Calculated properties

formula; method; relative contribution of polar optical phonons to hole scattering in the pure crystal at 900 K [%]; thermoelectric power factor (PF) anisotropy ratio, best/worst axis, with hole doping optimized for the best axis (AMSET, T = 900 K); p-type PF_max (AMSET, best axis, 900 K) [μW/(cm K²)]; AMSET-predicted p-type electrical conductivity at a carrier density of 10¹⁹ cm⁻³ and T = 900 K [S/cm]; hole mobility at p = 10¹⁹ cm⁻³ and 900 K (AMSET) [cm²/(V s)]
chalcopyrite MgSnAs2; AMSET without the carriers' screening of phonons (r2SCAN's bands fitted to HSE06's, with spin-orbit coupling); 87; 1.0; 29.4; 33; 20